Calculated properties

- β-Si3N4(0001) (NH2: 6.0 nm⁻², NH: 6.0 nm⁻²), gain peak (mostly the twist of NH2 bonded to two Si; the lower in wavenumber of 2 such) in the infrared difference spectrum (after less before, reacting groups only, field normal to the surface, 20 cm-1 line width) of the step N-MoF5* + N2H4 → N-MoF4(NHNH2)* + HF (earlier: MoF6 binds at N-H and loses F as HF; one surface proton had also moved), simulation cell of 1.5 nm²: r²SCAN+rVV10 (remark: not checked against measurements; the product may have lower forms) infrared intensity gained (per cell, as that of one line of the same height) 120 km/mol